the hafnium titanium chromium nitride Hf₂TiCrN₄ (No. 10) was studied in hybrid DFT (HSE06), where its magnetic moment equals 0.2 μB/atom.

BaMn₂NP (No. 63) was studied in r2SCAN-L (remark: not the ground state; doubtful: it includes the strain energy of another functional's geometry), where its formation energy equals -0.5 eV/atom.

the cobalt copper aluminum oxide CoCuAl₄O₈ (No. 216) was studied in DFT (LDA), where its density of states within about 0.4 eV of the Fermi level equals 0.617 states/eV per atom, its spin polarisation near the Fermi level equals -33.19 % and its largest spin moment on one atom equals 2.512 μB.

the gold aluminum gallium selenide Au₂AlGaSe₄ (No. 82) was studied in PET-OMAD-S (machine-learned potential), where its formation energy equals -0.4 eV/atom.